Simulation summary

1. Si0.5Ge0.5(100)-(2×1) with its dimer atoms each bearing one Cl, etch step (*Ge)GeCl3 + *Ge-Cl → *Ge + *Ge + GeCl4(g) (GeCl4 leaving, with a neighbour's Cl; once the site has reacted with 2 Cl2), reactant-state bonds at one Ge centre: r(Ge–Cl) = 2.24 Å, r(Ge–Si) = 2.38/2.38/2.43 Å, cell area = 1.22 nm²: transition-state theory on HSE06-D3(BJ)//r²SCAN+rVV10 (remark: r2SCAN+rVV10 missed its lab check on barriers; a lower path may exist; includes the strain of a crowded layer; one random arrangement of the alloy) log10 of the rate constant of crossing the barrier in s⁻¹ (from an intermediate, 25 °C) 1.5, log10 of the rate constant of crossing the barrier in s⁻¹ (from an intermediate, 250 °C) 6.3, log10 of the rate constant of crossing the barrier in s⁻¹ (from an intermediate, 600 °C) 8.9
2. Si(111), with one H on each top Si atom, etch step (*Si)GeHF2 → *SiH + GeF2(g) (GeF2 leaving), 1.15 nm² cell: transition-state theory on rev-vdW-DF2//r²SCAN+rVV10 (remark: r2SCAN+rVV10 missed its lab check on barriers) log10 of the rate constant of crossing the barrier in s⁻¹ (25 °C) -15.1, log10 of the rate constant of crossing the barrier in s⁻¹ (250 °C) -3.1, log10 of the rate constant of crossing the barrier in s⁻¹ (600 °C) 3.3
3. amorphous SiO2 with a surface OH concentration of 4.1 per nm², reaction OH* + aniline → NHPh* + H2O (surface group's replacement), A = 1.45 nm² per surface cell: transition-state theory on r²SCAN+rVV10 (remark: not checked against measurements; a higher saddle may lie on the way; one patch of a glass that a learned potential made) log10 of the rate constant of crossing the barrier in s⁻¹ (from the adsorbed state, 100 °C) -8.2, log10 of the rate constant of crossing the barrier in s⁻¹ (from the adsorbed state, 200 °C) -3.9, log10 of the rate constant of crossing the barrier in s⁻¹ (from the adsorbed state, 300 °C) -1.2, log10 of the rate constant of crossing the barrier in s⁻¹ (from the adsorbed state, 400 °C) 0.8